DFT results

We ran DFT-LDA on monoclinic Ni2Pt3Co5 (P2/m) and found that its average volume per atom is 11.7 A^3/atom.
When YScIn2N4 (Pmm2) (+0.8% uniaxial strain along [100]) is calculated with DFT (PBE), the average volume per atom is 13.1 A^3/atom.
We ran DFT (PBEsol) on orthorhombic ordered Sn0.125Si0.875 (Amm2) (-1% (001) biaxial strain) (remark: doubtful: differences from other cells or methods may come from unequal k-meshes, smearings or other settings; without LO-TO splitting) and found that its highest-frequency Γ mode without LO–TO splitting is 492 cm-1.
When W3MoS4Se4 (Cm) (+1.5% shear strain between [001] and [010]) is calculated with PBE+D3(BJ), the theoretical Eg (direct) is 1.284 eV.
We ran DFT (PBEsol) on tetragonal Ir2ThSi2 (P4/nmm) (-1.5% (001) biaxial strain) and found that its average volume per atom is 16.8 A^3/atom.
We ran DFT-LDA on SnGe (P63mc) and found that its elastic modulus C44 is 26.71 GPa.
We ran RPBE on monoclinic Ag3Na3Li2Se4 (Cm) and found that its conduction-band effective mass is 0.21 m₀.
When tetragonal CSi5 (I-4m2) is calculated with PET-MAD-S 1.6 (machine-learned potential), the lowest optical phonon frequency at Γ (imaginary shown as negative) is 149.8 cm-1.
When HfPtSi2 (Pmn21) is calculated with DFT (PBEsol), the lattice constant a is 4.076 Å, the b is 5.696 Å, the lattice parameter c is 5.241 Å, the density is 11.73 g/cm³ and the nearest-neighbor distance averaged over all atoms is 2.573 Å.
When TaNbC2 (P-6m2) (+1.6% biaxial strain in the (0001) plane, other dimensions held) is calculated with DFT-LDA, the lowest optical phonon frequency at Γ (imaginary shown as negative) is 204.8 cm-1.
We ran DFT (PBE) on trigonal CrTiC (P3m1) (at the lattice parameters of TiWC) and found that its D(E) averaged from about 0.2 eV below to about 0.2 eV above EF is 0.902 states/eV per atom, its mean Fermi velocity ⟨vF⟩ is 1.811 10⁵ m/s, its spin polarisation of the electronic states near the Fermi level is -43.22 % and its largest single-site spin moment (m_max) is 0.949 μ_B.
When RuPtGeSi (P21) (+1.5% biaxial strain in the (010) plane) is calculated with PET-OMat-S (machine-learned potential), the average volume per atom is 14.6 A^3/atom.